DFT results

Ba6 I3 P1 S2 (C2/m, no. 12) by HSE06 -> calculated band gap with spin-orbit coupling 0.00 eV